potassium chloride, Rb-for-K substitution, 1 in 16 / DFT (PBEsol) / cell parameter a 6.244 Å / ⟨d_NN⟩ (dopant site, 6-fold coordination) 3.185 Å / relative change in volume per atom 1.056 %
La2Mg3Cd5 [Amm2] / PET-MAD-S 1.6 (machine-learned potential) / V/N 25.3 Å³/atom
Rh2Ta2TeS7, ultrathin sheet / RPBE (remark: doubtful) / conduction band minimum below the vacuum level 4.83 eV
W2S3Se [Pm, no. 6], ultrathin sheet, thickness of 2 layers / HSE06@PBE / computed E_g 1.77 eV
Ti [Fm-3m, no. 225] / DFT (PBEsol) / electronic density of states near the Fermi level (within about 0.2 eV) 1.647 states/eV per atom / average electron speed at the Fermi level 3.575 10⁵ m/s
Zn3MgO4 [Pm-3m, no. 221] / r2SCAN meta-GGA / highest zone-center phonon frequency of the computed cell 492.8 cm-1 / MgO–ZnO mixing energy (Fm-3m endmembers as reference) -3.531 meV/atom
Mn2CoNi [P4/mmm] / MEAM (force field) (remark: doubtful: it relaxed to a cell whose proportions differ from the given one's by over 8%) / elastic stiffness constant C11 109.9 GPa / elastic stiffness constant C12 225.7 GPa / elastic stiffness constant C13 156.0 GPa / elastic stiffness constant C33 216.3 GPa / elastic stiffness constant C44 88.73 GPa
Nb2Zr [Fmmm, no. 69] / DFT (PBEsol) / density of states at the Fermi energy 1.593 states/eV per atom / average electron speed at the Fermi level 4.003 10⁵ m/s
Nb2CN [Pm, no. 6], point defect O_{C} (site 1 of 3), 1 of 6 replaced / LAK (remark: doubtful: it includes the strain energy of another functional's geometry) / substitution energy E_sub -3.20 eV
PtP2SnSe6 [C2, no. 5], ultrathin sheet, 1 ML / HSE06@PBE / computed lowest direct band-gap energy E_dir 1.596 eV
SnSi3C4 [P3m1], (11-20) surface, 8.1 Å film / DFT (PBE) / average nearest-neighbor distance 1.879 Å / slab thickness d between the centres of the outermost atoms 7.364 Å / minimum atomic pair distance r_min 1.756 Å
As4S3Se3 [Cm], sheet, 1 layer / PET-OMat-S+D3(BJ) (machine-learned potential) / cleavage energy E_cl 0.46 J/m²
AlScP2 [P3m1, no. 156] / DFT (PBEsol) / mean electronic dielectric constant ε_∞ 9.089 / long-wavelength refractive index n_∞ averaged over polarisation directions 3.015
ScLa3(100) surface [Imm2, no. 44], film 5.4 angstroms in thickness / AM05 / work function Φ 1.97 eV
MoSi3C4 [P3m1], neutral Si-on-Mo antisite, 32-atom cell / DFT (PBEsol) / avg. 1NN radial relaxation around the defect (+ outward, − inward) -0.145 Å / maximum atomic displacement in the host lattice 0.176 Å
WSeTe [P-3m1, no. 164], ultrathin sheet, thickness of 2 layers / HSE06@PBE / conduction band minimum below the vacuum level 3.00 eV
In5P2AsSb2(11-20) surface [R3m, no. 160], film 8.7 angstroms in thickness / DFT (PBEsol) / conduction band minimum below the vacuum level 3.98 eV
beta-GaSe [P63/mmc, no. 194], ultrathin sheet, thickness of 3 layers / r²SCAN+D3(BJ) (remark: doubtful) / conduction-band effective mass 0.15 m₀
InGa3N4 [Pm], neutral N vacancy (site 3 of 4), 32-atom cell, from the pure elements / DFT (PBE) / energy of formation 2.62 eV
B2O3 [R-3c], sheet, 4 layers / rev-vdW-DF2 / valence band maximum below the vacuum level 7.33 eV
AlGaP2 [P-4m2] / PET-MAD-S 1.6+D3(BJ) (machine-learned potential) / GaP–AlP mixing energy (F-43m endmembers as reference) 1.485 meV/atom
AgCuAl2 [Imm2], (100) surface, 7.3 Å film / PW91 / work function Φ 4.08 eV
cubic GaN, point defect C_{N}, 1 of 16 replaced / DFT (PBE) / substitution energy E_sub 3.20 eV
Au2RbK(110) surface [Fm-3m, no. 225], film 14.5 angstroms in thickness / PET-MAD-S 1.6 (machine-learned potential) / surface formation energy 0.24 J/m²
B2 RuAl [Pm-3m], (110) surface, 12.6 Å film / PET-OMAD-S (machine-learned potential) / surface formation energy 2.35 J/m²
corundum-type Ga2O3 / AM05 / computed E_g 2.67 eV; vs expt.: band gap = 5.1 eV (α, corundum)
Co2ZrSi2 [I4/mmm], Hf substituting for Zr, 1 in 5 / BLYP (remark: doubtful: it includes the strain energy of another functional's geometry) / substitution energy E_sub 0.32 eV
c-BN / r2SCAN meta-GGA / computed E_g 4.97 eV; vs expt.: band gap = 6.4 eV (zincblende, 300 K)
Sb2SeTe2, neutral Sb vacancy (next to 6 Te) in a sheet, 35-atom cell / DFT-LDA (remark: doubtful) / net magnetic moment of the simulation cell (spin only) 0.000 Bohr magnetons / maximum local spin moment 0.000 Bohr magnetons
CdMgS2 [P3m1], neutral Cd vacancy, 36-atom cell, from the pure elements / PET-OMat-S (machine-learned potential) / energy of formation 4.02 eV
Co5Ru(100) surface [C2/m, no. 12], film 6.1 angstroms in thickness / r2SCAN meta-GGA (remark: doubtful: it includes the strain energy of another functional's geometry) / surface formation energy 2.47 J/m²
NiTiGe2(100) surface [Pmn21, no. 31], film 7.7 angstroms in thickness / r²SCAN+rVV10 (remark: doubtful: it includes the strain energy of another functional's geometry) / surface formation energy 1.43 J/m²